Calculated properties

| Crystal | Symmetry | Case | Method | Remark | Result |
|---|---|---|---|---|---|
| monoclinic HfO2 | P21/c | La on Hf's site next to interstitial H, net spin 0 μB at charge 0 and 1 μB at charge -1 | DFT-r2SCAN | one charge is never the lowest (negative U); one charge would lose its carrier to a band; this method missed its lab check | (0/-) CTL above the VBM 4.71 eV; (0/-) CTL below the CBM -0.13 eV |
| monoclinic hafnium zirconate | Pc | Mg-N pair (Mg$_\text{Hf}$–N$_\text{O}$), an ordered alloy, in its lowest form at each charge | DFT-r2SCAN | not checked against measurements | (3+/2+) CTL above the VBM 0.57 eV; linear pressure coefficient of ε(+3/+2) − E$_{VBM}$ -21 meV/GPa; shift per unit pressure of the (+3/+2) trap depth measured from the conduction band edge, E$_C$ − E$_T$ 34 meV/GPa |
| amorphous InGaZnO_x (In/Ga/Zn molar ratio 2/1/1) | - | metal atom (of those within 4 Å) whose 1s level changes most at interstitial H (charge +1) | DFT-r2SCAN | such values missed their lab check; a learned potential made the glass; some sites aren't minima in HSE06; some sites include a lasting rearrangement of the glass | site-averaged magnitude of the ⁶⁷Zn NMR quadrupolar coupling C_Q (6 such Zn sites) 31.8 MHz; minimum magnitude of the ⁶⁷Zn quadrupolar coupling constant C_Q over 6 sites where that atom is Zn 9.0 MHz; maximum magnitude of the ⁶⁷Zn quadrupolar coupling constant C_Q over 6 sites where that atom is Zn 51.3 MHz; standard deviation (1σ) of the magnitude of the ⁶⁷Zn quadrupolar coupling constant C_Q over 6 Zn sites 18.7 MHz |
| alpha-germanium | - | C-vacancy pair (C$_\text{Ge}$–V$_\text{Ge}$), net spin 0 μB at charge 0 and 1 μB at charge -1 | DFT-HSE06 | the spin is unsure; may be a broken-symmetry spin state; other motions may carry the capture; the carrier changes its orbital on the way; from an extrapolated curve; such barriers missed their lab check, and real ones can be far lower | activation barrier for capture of an electron at charge 0, Marcus model 0.49 eV |
| cubic titanium mononitride | Fm$\bar{3}$m | V_Ti–F complex, F next to 3 Ti and 4 N, including the vacancy's formation, F taken from F2 gas, removed Ti referred to the pure element | PBEsol on rescaled r²SCAN geometries | not checked against measurements | solution energy E$_{sol}$ excluding zero-point energy 4.37 eV; ΔE$_{sol}$ (with r2SCAN ZPE correction) 4.42 eV |
| cubic elemental silicon | Fd$\bar{3}$m | C substituting for Si at the 90° Shockley partial, Burgers vector 1/6⟨112⟩, line along ⟨110⟩, glide plane (111), core structure: glide set, with the double-period reconstruction, one defect per 15.4 Å of line | DFT-r2SCAN | this method missed its lab check | defect–dislocation binding energy at E$_F$ = E$_V$ + 0.07 eV, positive for attraction 0.90 eV; defect–dislocation binding energy at E$_F$ = E$_V$ + 0.59 eV, positive for attraction 0.90 eV |
| HfCl$_4$ on clean InP(110) | - | coverage 0.68 per nm², intact | rev-vdW-DF2//r²SCAN+rVV10 | the same calculation in r2SCAN+rVV10 missed its lab check | adsorption energy, defined as E(adsorbate/surface) − E(surface) − E(free adsorbate) -1.20 eV |
| amorphous SiO$_2$ surface with a coverage of 4.1 OH/nm² | - | etch step (*O)SiF3 + SF4(g) → *OSF3 + SiF4(g) (SF4 breaking the last Si-O back bond; once the site has reacted with 2 HF), at the Si that starts bonded to F at 1.56, F at 1.57, F at 1.57 and O at 1.60 Å, whose 1.60 Å bond breaks, 1.45 nm² cell | RPBE//r²SCAN+rVV10 | r2SCAN+rVV10 missed its lab check on barriers; a better way to the gas may need less; one patch of a glass that a learned potential made; one site of one small amorphous model; the surface is metastable, as it has a lower form | overall energy barrier (largest increase from any state to a subsequent one, including desorption) 1.09 eV |